DFT results

Formula & Space group & Functional & Result & experiment \\
\hline
BaB2Se4 & I4/m, #87 & HSE06 & computed min. direct gap 3.28 eV & - \\
rocksalt CaS & - & HSE06 & computed min. direct gap 4.32 eV; density ρ 2.59 g/cc & smallest direct gap 5.34 eV (NaCl structure, 2 K, at X), density 2.58 g/cm³ (oldhamite, specific gravity) \\